Within PET-OMat-S (machine-learned potential), Ti2MnPt2CoAl2 (space group C2) (remark: not the ground state) is found to have an average volume per atom of 14 Å^3/atom.
Within PBEsol, Ni5Mn3 (space group R-3m) (2.5 GPa) is found to have an average volume per atom of 10 Å^3/atom.
Within rev-vdW-DF2, ordered Ge0.4Sn0.6S1.2Se0.8 (space group P3m1) is found to have an average volume per atom of 23 Å^3/atom.
Within rev-vdW-DF2, ReNb2WSe8 (space group P-6m2) is found to have an average volume per atom of 21 Å^3/atom.